Computed values

Pr6RuBr10 in P-1, triclinic
functional: r2SCAN+rVV10
nearest neighbours (Pr–Ru): 2.73 Å
nearest neighbours (Pr–Br): 2.91 Å

YScO3 in Pnma
functional: r²SCAN
nearest neighbours (Sc–O): 2.08 Å
nearest neighbours (Y–O): 2.22 Å

Ti5Ga2C3 in R-3m
functional: r²SCAN
nearest neighbours (Ti–C): 2.07 Å
nearest neighbours (Ti–Ga): 2.82 Å

gamma-AlO(OH) in Cmc21, orthorhombic
functional: r2SCAN+rVV10
nearest neighbours (O–H): 0.99 Å
nearest neighbours (Al–O): 1.88 Å

La2O2Se in P-3m1, trigonal
functional: r²SCAN
nearest neighbours (La–O): 2.40 Å
nearest neighbours (La–Se): 3.14 Å

VH2 in I4/mmm
functional: r²SCAN
nearest neighbours (V–H): 1.86 Å

VPS4 in P-1, triclinic
functional: r2SCAN+rVV10
nearest neighbours (P–S): 1.99 Å
nearest neighbours (V–S): 2.49 Å

Ta2IrTe6 in C2/m
functional: r2SCAN+rVV10
nearest neighbours (Ir–Te): 2.64 Å
nearest neighbours (Ta–Te): 2.75 Å